Calculated properties

With LDA, we obtain for AlGa2PAs2(010) surface in Imm2 (11.9 Å film) a calculated smallest direct gap of 1.495 eV.